[SevenNet-0 (machine-learned potential)] Ti2SnZrBa4O12 [Pmm2]: volume = 14.4 A^3/atom
[PET-MAD-S 1.6 (machine-learned potential)] Zr2Hf4Se11S, two-dimensional crystal: formation energy per atom = -1.56 eV per atom